Calculated properties

With HSEsol, we obtain for triclinic Ag16Be8Si8Te31Se (space group P1) an E_form of -0.2 eV/atom.